Computed values

A lithium interstitial defect paired with manganese incorporated on the gallium sublattice in GaN (charge 0, spin 5/2, about Cs symmetry, nucleus: Mn with 4 N at 1.99 to 2.15 Å and 1 Li at 2.31 Å, part of the defect and with the most spin) was studied in r2SCAN on HSE06 geometries (remark: not checked against measurements), where its ⁵⁵Mn quadrupole coupling constant CQ equals -43.3 MHz.
Within hybrid DFT (HSE06), Mn on Si's site in Si2N2O (Cmc21) (charge -2, spin 5/2, about C1 symmetry, nucleus: Mn with 1 O at 1.92 Å and 3 N at 1.99 to 2.02 Å, part of the defect and with the most spin) (remark: not checked against measurements) is found to have a ⁵⁵Mn quadrupole coupling constant CQ of -30.4 MHz and a η of 0.46.
Mn on Ga's site in zinc-blende GaAs (F-43m) (charge 0, spin 2, about C3v symmetry, nucleus: Mn with 4 As at 2.50 to 2.52 Å, part of the defect and with the most spin) was studied in hybrid DFT (HSE06) (remark: not checked against measurements), where its ⁵⁵Mn quadrupole coupling constant CQ equals 21.9 MHz and its η equals 0.00.